DFT results

LAK gives palladium triphosphide (Im-3) (r2SCAN structure) a G/A (ballistic) across (001) of 0.289 ×10¹⁵ S/m², a G/A (ballistic) across (110) of 0.287 ×10¹⁵ S/m² and a G/A (ballistic) across (111) of 0.291 ×10¹⁵ S/m².
hybrid DFT (HSE06) predicts that Chevrel phase CaMo₆S₈ (r2SCAN structure) has a G/A (ballistic) across (0001) of 0.190 ×10¹⁵ S/m², a G/A (ballistic) across (10-10) of 0.163 ×10¹⁵ S/m², a G/A (ballistic) across (11-20) of 0.162 ×10¹⁵ S/m² and a G/A (ballistic) across (10-11) of 0.180 ×10¹⁵ S/m².
DFT (r2SCAN) gives Mo₂CoB₂ (Immm) (remark: not checked against measurements) a G/A (ballistic) across (111) of 0.732 ×10¹⁵ S/m² and a direction-averaged specific Sharvin conductance of 0.715 ×10¹⁵ S/m².
DFT (PBEsol) predicts that CaZnSn (P6₃mc) (r2SCAN structure) has a G/A (ballistic) across (0001) of 0.0769 ×10¹⁵ S/m², a G/A (ballistic) across (10-10) of 0.120 ×10¹⁵ S/m², a G/A (ballistic) across (11-20) of 0.121 ×10¹⁵ S/m² and a G/A (ballistic) across (10-11) of 0.113 ×10¹⁵ S/m².
DFT (r2SCAN) predicts that rock-salt argentous fluoride (r2SCAN structure) (remark: its Fermi surface is small, so slight doping could change this greatly; it has a gap, or nearly one, in some functional, so may be no metal; the lattice has imaginary phonons at 295 K in one or more functionals) has a G/A (ballistic) across (001) of 0.0137 ×10¹⁵ S/m², a G/A (ballistic) across (110) of 0.0147 ×10¹⁵ S/m² and a G/A (ballistic) across (111) of 0.0148 ×10¹⁵ S/m².
hybrid DFT (HSE06) predicts that A15 Nb₃Ga (Pm-3n) (r2SCAN structure) (remark: the lattice has imaginary phonons at 295 K in one or more functionals) has a G/A (ballistic) across (001) of 0.908 ×10¹⁵ S/m², a G/A (ballistic) across (110) of 0.971 ×10¹⁵ S/m² and a G/A (ballistic) across (111) of 0.996 ×10¹⁵ S/m².
hybrid DFT (HSE06) gives NaZn4Sb3 (P63/mmc) (r2SCAN structure) (remark: its Fermi surface is small, so slight doping could change this greatly; it has a gap, or nearly one, in some functional, so may be no metal) a G/A (ballistic) across (0001) of 0.00402 ×10¹⁵ S/m², a G/A (ballistic) across (10-10) of 0.0120 ×10¹⁵ S/m², a G/A (ballistic) across (11-20) of 0.0122 ×10¹⁵ S/m² and a G/A (ballistic) across (10-11) of 0.0119 ×10¹⁵ S/m².
DFT (r2SCAN) predicts that B19 MoRh (Pmma) (remark: not checked against measurements; the lattice has imaginary phonons at 295 K in one or more functionals) has a G/A (ballistic) across (111) of 1.26 ×10¹⁵ S/m² and a direction-averaged specific Sharvin conductance of 1.18 ×10¹⁵ S/m².
DFT (r2SCAN) gives Ni2Ta9S6 (P-62m) (r2SCAN structure) a G/A (ballistic) across (0001) of 0.232 ×10¹⁵ S/m², a G/A (ballistic) across (10-10) of 0.0685 ×10¹⁵ S/m², a G/A (ballistic) across (11-20) of 0.0689 ×10¹⁵ S/m² and a G/A (ballistic) across (10-11) of 0.220 ×10¹⁵ S/m².
DFT (r2SCAN) gives ZrBi (Cmcm) (r2SCAN structure, axes a < b < c) a G/A (ballistic) across (111) of 0.239 ×10¹⁵ S/m².
r2SCAN + SOC predicts that CrB-type ZrAl (Cmcm) (remark: not checked against measurements) has a G/A (ballistic) across (001) of 0.410 ×10¹⁵ S/m², a G/A (ballistic) across (100) of 0.816 ×10¹⁵ S/m², a G/A (ballistic) across (010) of 0.402 ×10¹⁵ S/m², a G/A (ballistic) across (110) of 0.792 ×10¹⁵ S/m², a G/A (ballistic) across (101) of 0.714 ×10¹⁵ S/m² and a G/A (ballistic) across (011) of 0.410 ×10¹⁵ S/m².
r2SCAN + SOC gives SrPd₂As₂ (I4/mmm) (r2SCAN structure) a G/A (ballistic) across (001) of 0.589 ×10¹⁵ S/m², a G/A (ballistic) across (100) of 0.457 ×10¹⁵ S/m², a G/A (ballistic) across (110) of 0.454 ×10¹⁵ S/m², a G/A (ballistic) across (101) of 0.476 ×10¹⁵ S/m² and a G/A (ballistic) across (111) of 0.466 ×10¹⁵ S/m².
hybrid DFT (HSE06) predicts that Ca₂Zn₃Sn₆ (Cmcm) (r2SCAN structure, axes c < a < b) has a G/A (ballistic) across (001) of 0.255 ×10¹⁵ S/m², a G/A (ballistic) across (100) of 0.247 ×10¹⁵ S/m², a G/A (ballistic) across (010) of 0.149 ×10¹⁵ S/m², a G/A (ballistic) across (110) of 0.245 ×10¹⁵ S/m², a G/A (ballistic) across (101) of 0.249 ×10¹⁵ S/m² and a G/A (ballistic) across (011) of 0.252 ×10¹⁵ S/m².
hybrid DFT (HSE06) gives Zr₂SbP (P6₃/mmc) (r2SCAN structure) a G/A (ballistic) across (0001) of 0.158 ×10¹⁵ S/m², a G/A (ballistic) across (10-10) of 0.196 ×10¹⁵ S/m², a G/A (ballistic) across (11-20) of 0.200 ×10¹⁵ S/m² and a G/A (ballistic) across (10-11) of 0.196 ×10¹⁵ S/m².
DFT (r2SCAN) gives niccolite (nickel monoarsenide) (r2SCAN structure) (remark: the lattice has imaginary phonons at 295 K in one or more functionals) a G/A (ballistic) across (0001) of 0.994 ×10¹⁵ S/m², a G/A (ballistic) across (10-10) of 0.856 ×10¹⁵ S/m², a G/A (ballistic) across (11-20) of 0.882 ×10¹⁵ S/m² and a G/A (ballistic) across (10-11) of 0.876 ×10¹⁵ S/m².
r2SCAN + SOC gives Sr₃Tl₅ (Cmcm) (r2SCAN structure, axes b < a < c) a G/A (ballistic) across (111) of 0.181 ×10¹⁵ S/m².
DFT (PBEsol) gives Ni₃Sn (Pmmn) (with the a axis shorter than b) (remark: not checked against measurements) a G/A (ballistic) across (001) of 0.757 ×10¹⁵ S/m², a G/A (ballistic) across (100) of 0.780 ×10¹⁵ S/m², a G/A (ballistic) across (010) of 0.681 ×10¹⁵ S/m², a G/A (ballistic) across (110) of 0.767 ×10¹⁵ S/m², a G/A (ballistic) across (101) of 0.818 ×10¹⁵ S/m² and a G/A (ballistic) across (011) of 0.703 ×10¹⁵ S/m².
hybrid DFT (HSE06) predicts that Hf₅Pd₉P₇ (Amm2) (r2SCAN structure, axes a < c < b) has a G/A (ballistic) across (001) of 0.142 ×10¹⁵ S/m², a G/A (ballistic) across (100) of 0.171 ×10¹⁵ S/m², a G/A (ballistic) across (010) of 0.0960 ×10¹⁵ S/m², a G/A (ballistic) across (110) of 0.169 ×10¹⁵ S/m², a G/A (ballistic) across (101) of 0.177 ×10¹⁵ S/m² and a G/A (ballistic) across (011) of 0.141 ×10¹⁵ S/m².
DFT (r2SCAN) gives Lu₃Ni₇B₂ (P6₃/mmc) (r2SCAN structure) a G/A (ballistic) across (0001) of 0.513 ×10¹⁵ S/m², a G/A (ballistic) across (10-10) of 0.334 ×10¹⁵ S/m², a G/A (ballistic) across (11-20) of 0.338 ×10¹⁵ S/m² and a G/A (ballistic) across (10-11) of 0.368 ×10¹⁵ S/m².
DFT (PBEsol) gives Zr5AlPb3 (P63/mcm) (r2SCAN structure) a G/A (ballistic) across (0001) of 0.487 ×10¹⁵ S/m², a G/A (ballistic) across (10-10) of 0.216 ×10¹⁵ S/m², a G/A (ballistic) across (11-20) of 0.217 ×10¹⁵ S/m² and a G/A (ballistic) across (10-11) of 0.417 ×10¹⁵ S/m².
r2SCAN + SOC predicts that ZrCuSi (Pnma) (r2SCAN structure, axes b < a < c) has a G/A (ballistic) across (001) of 0.319 ×10¹⁵ S/m², a G/A (ballistic) across (100) of 0.468 ×10¹⁵ S/m², a G/A (ballistic) across (010) of 0.342 ×10¹⁵ S/m², a G/A (ballistic) across (110) of 0.369 ×10¹⁵ S/m², a G/A (ballistic) across (101) of 0.428 ×10¹⁵ S/m² and a G/A (ballistic) across (011) of 0.343 ×10¹⁵ S/m².
r2SCAN + SOC predicts that SrSn₄ (Cmcm) (r2SCAN structure, axes a < c < b) has a G/A (ballistic) across (111) of 0.506 ×10¹⁵ S/m².
DFT (r2SCAN) gives La2Ru3Ge5 (Ibam) (r2SCAN structure, axes c < a < b) a G/A (ballistic) across (111) of 0.112 ×10¹⁵ S/m².
DFT (r2SCAN) predicts that YMgAl (P-62m) (r2SCAN structure) has a G/A (ballistic) across (0001) of 0.150 ×10¹⁵ S/m², a G/A (ballistic) across (10-10) of 0.0841 ×10¹⁵ S/m², a G/A (ballistic) across (11-20) of 0.0812 ×10¹⁵ S/m² and a G/A (ballistic) across (10-11) of 0.135 ×10¹⁵ S/m².